Calculated properties

r²SCAN+rVV10 gives orthorhombic Tl2S5 [P212121] an E_form of -0.20 eV per atom.

r²SCAN gives the (100) surface of MgB2C2 [Pbcn] (remark: may be polar) a γ_surf of 1.69 J m-2.

HSE gives ErWB4 [Pbam] (remark: 4f levels left out) a calculated smallest valence-to-conduction band separation at the same k-point of 0.56 eV.

r²SCAN gives orthorhombic CaGa2O4 [Pmmn] (spin-paired calculation) a mass per unit volume of 4.90 g/cm^3 and a cohesive energy (E_coh) of 5.14 eV per atom.